the Co2AgAl (11-20) surface (P-6m2) (6.7 Å film) was studied in r2SCAN, where its γ_surf equals 1.5 J m⁻².

Ca2NiAgC (P4/mmm) was studied in PET-OMat-S (machine-learned potential), where its bulk elastic modulus equals 67 GPa.

the MgLaY (100) surface (I4mm) (3.7 Å film) was studied in r2SCAN, where its γ_surf equals 1.0 J m⁻².

AuFeF6 (P-1) was studied in r²SCAN+rVV10, where its unit cell dimension a equals 4.887 angstrom, its unit-cell parameter b equals 4.838 angstrom, its c lattice constant equals 5.430 angstrom, its ρ equals 5.871 g/cm³, its mean NN distance equals 1.904 angstrom and its Fe–neighbour distance averaged over the 2 closest atoms equals 1.809 angstrom.

Ba4Pd8SbS15 (Cm) was studied in PBEsol, where its largest single-site spin moment (m_max) equals 0.227 μ_B.

Within LDA, the BeZnSn2As4 (100) surface (I-42m) (11.5 Å film) is found to have a work function of 4.4 eV.

the Pd4P (110) surface (I4_1/a) (5.4 Å film) was studied in r²SCAN+rVV10, where its work function equals 4.7 eV.

Within r2SCAN, a (110) film of TiTaMn (about 11 Å thick, with Fe for the outermost Mn) is found to have a calculated energy gap of 0.0 eV.

Within r²SCAN+D3(BJ), AgBC4N4 (P-43m) is found to have a calculated widest band gap in the vicinity of the Fermi level of 4.625 eV and a calculated energy gap between occupied and unoccupied states of 4.625 eV.

CrTaC2 (R-3m) was studied in WC, where its N(E) within ~0.4 eV of E_F equals 0.572 states/eV per atom, its degree of spin polarisation around E_F equals 35.47 % and its largest single-site spin moment (m_max) equals 1.621 μ_B.

Within HSE06, the Nb5Al (010) surface (Cmmm) (6.8 Å film) is found to have a N(E) within ~0.2 eV of E_F of 1.105 states/eV per atom.

Within r2SCAN, a lead atom occupying a thallium lattice site (PbTl) in TlGeI3 (Pnma) (1 in 8) is found to have a unit cell dimension a of 10.44 angstrom, a unit-cell parameter b of 4.460 angstrom, a c lattice constant of 16.19 angstrom, an average nearest-neighbor distance at the 8-coordinate dopant site of 3.586 angstrom and a volume change per atom of 0.386 %.

Neutral antisite palladium on the copper sublattice (PdCu) in RhPdCuAl (F-43m) (32-atom cell, from the pure elements) was studied in PBEsol, where its formation energy E_f equals 0.7 eV.

Within PBEsol+DMFT, Pt2PdF9 (P321) is found to have a max. long-lived d moment (PM state) of 1.603 μ_B and an instantaneous d-shell moment (maximum over sites) of 1.789 μ_B.

A gold atom occupying a silver lattice site (AuAg) in Sr7Ag3 (P6_3mc) (1 in 12) was studied in PBEsol, where its N(E) within ~0.4 eV of E_F equals 0.856 states/eV per atom.

Within PBEsol, ZrCo2Al (Pm-3m) is found to have a formation energy per atom of -0.4 eV/atom.

Neutral interstitial carbon (C_i) in WNi2 (P6/mmm) (36-atom cell) was studied in r2SCAN, where its max. displacement of host atoms equals 0.098 angstrom.

A neutral scandium monovacancy (VSc) in ScIn (P4/mmm) (32-atom cell) was studied in r2SCAN, where its N(E) within ~0.4 eV of E_F equals 0.758 states/eV per atom.

Within r2SCAN, the W6Ag (10-10) surface (R-3) (6.9 Å film) is found to have a γ_surf of 2.7 J m⁻².

Within HSE06, a neutral N interstitial in Ta8Mo (I4/mmm) (27-atom cell, from the pure elements) (remark: doubtful: it includes the strain energy of another functional's geometry) is found to have a formation energy E_f of -3.1 eV.

Within PBEsol, CaLaCuSSe2 (Cmcm) is found to have a calculated widest band gap in the vicinity of the Fermi level of 1.066 eV and a calculated energy gap between occupied and unoccupied states of 1.066 eV.

Within r2SCAN, a boron atom occupying a nitrogen lattice site (BN) in Zr8C5N3 (R-3m) (1 in 6) is found to have a substitution energy E_sub of 2.9 eV.

Within HSE06, a zinc atom occupying a magnesium lattice site (ZnMg) in MgHfN2 (I4_1/amd) (1 in 8) (remark: doubtful: it includes the strain energy of another functional's geometry) is found to have a substitution energy E_sub of 2.2 eV.

Neutral interstitial helium (He_i) in V4GeSiN2 (P-6m2) (32-atom cell) was studied in r2SCAN, where its N(E) within ~0.4 eV of E_F equals 0.685 states/eV per atom.